Formula	Symmetry	Functional	Calculated lowest direct band-gap energy E_dir [eV]
trigonal InAl5N6	#156	GW (G0W0 from PBE)	2.713
orthorhombic TiSiO4 (titanium orthosilicate)	#65	DFT-LDA	0.974
moschelite (mercurous iodide)	-	rev-vdW-DF2	1.629
monoclinic Ga5AlN6	#8	GGA-PBEsol	2.225